Compound; Case; Functional; Remark; Result
low-density amorphous InGaZnO4 (4.75 g/cm³) with an O vacancy; independent structural model 8 with 168 atoms; HSE06 (relaxed in HSE06); "a learned potential made the glass; not checked against measurements; corrected for the glass's own relaxation; a lower path may be missing"; long-range Em from the lowest-energy site in the +2 charge state 1.56 eV
Co(iPr-amd)2 adsorbed on Si-terminated CoSi2(111); iPr-amd: N,N'-diisopropylacetamidinate; rev-vdW-DF2; this method missed its lab check on binding energies; "free energy of adsorption with harmonic vibrational contributions at 200 °C and 10 Pa -0.80 eV; free energy of adsorption with harmonic vibrational contributions at 300 °C and 10 Pa -0.42 eV; free energy of adsorption with harmonic vibrational contributions at 400 °C and 10 Pa -0.05 eV"
m-hafnium(IV) oxide; C on the O site (CO), O site with Hf coordination number 4 and average bond distance 2.20 Å, supercell moment 0 μB for charge 0, 1 μB for charge -1; HISS; one charge is never the lowest (negative U); "total mass-weighted distortion ΔQ (0/-1) 6.66 amu^½ Å; peak atomic displacement for the 0/-1 charge-state pair 0.68 angstrom"
methyl-functionalized amorphous SiO2 (model of SiOCH) with 2.8 Si-CH3/nm² and 1.4 OH/nm²; CF3COOH adsorbed, 1.45 nm² supercell; r2SCAN+rVV10; "one patch of a glass that a learned potential made; the slab may have a lower form"; "nearest-neighbor distance from the molecule's H to surface O 1.76 angstrom; nearest-neighbor distance from the molecule's O to surface H 1.83 angstrom; adsorbate net charge from Bader analysis -0.02 e"
P_Mo in Mo(111) (site depth 2.5 Å); -; rev-vdW-DF2; -; "P height above the topmost atoms of the clean surface -2.68 angstrom; off-site relaxation distance of phosphorus 0.23 angstrom; shortest d(P–Mo) 2.36 angstrom; q_Bader(P) -0.79 e; largest shift in a host atom's position 0.33 angstrom"
otherwise uncovered silicon (001) surface with 2×1 periodicity; "reaction GaCH3* → Ga* + CH3* (decomposition of an adsorbed fragment; the group's CH3 moves to a surface Si atom that is two bonds from its site) bridging the two atoms of one dimer (Si and Si), 2.36 nm² surface cell"; HSE06-D3(BJ)//r2SCAN+rVV10; "not checked against measurements; the initial surface has a lower form; the surface rearranged as it relaxed"; reaction energy (ΔE_rxn) -1.24 eV
beta-carborundum; Ta on the C site (TaC), 1E20 defects/cm3 of charge +1, Ta relaxes away from the ideal site, phonon scattering by carriers not included; HSE06 (partly with r2SCAN force constants) + T-matrix and Boltzmann transport; "the same calculation in r2SCAN missed its lab check on dopants that give free carriers; the defect's scattering is probably a little low; may not be converged in the phonon mesh; from a small supercell, whose images affect the defect strongly"; "κL reduction at 300 K 76 %; increase in inverse thermal conductivity at 300 K 5.9 m K/kW"
SiH adsorbed on Ru(0001); -; RPBE//rev-vdW-DF2; the same calculation in rev-vdW-DF2 missed its lab check; ΔEf [SiH4(g)/H2(g) reference] -1.22 eV
one oxygen atom introduced into the amorphous Ru72B28 structure; in one cell, at the most stable site, with nearby atoms B 1.44, Ru 2.04, Ru 2.10, Ru 2.16, Ru 2.44 Å away, without zero-point energy; RPBE on rescaled r2SCAN geometries; "not checked against measurements; a learned potential made the glass"; E_sol (most stable site, per atom, vs. triplet O2 gas) -0.05 eV